Computed values

| Crystal | Space group | Functional | Rate of change of the band gap with pressure [meV/GPa] | Calculated V(dE_g/dV) [eV] | Calculated direct band gap deformation potential ∂E_g,dir/∂ln V [eV] | Hydrostatic bulk modulus [GPa] |
|---|---|---|---|---|---|---|
| rhombohedral ordered Sr₀.₃₇₅Ca₀.₆₂₅Te | No. 166 | r²SCAN+rVV10 | -67.7 | 2.69 | 2.69 | 39.7 |